Computed values

orthorhombic ferrous selenate (space group Pmn2$_1$, No. 31) was studied in r²SCAN+rVV10 (remark: not the ground state), where its highest spin moment of any atom equals 3.543 Bohr magnetons.

Hf2TiV2Se10 (space group P-3m1) was studied in HISS, where its highest spin moment of any atom equals 1.921 Bohr magnetons.